First-principles data

Calculations on Co1 H6 Na1 Rb2 in Fm-3m, #225 with DFT-PBE yield a net moment of 0.00 μB/atom.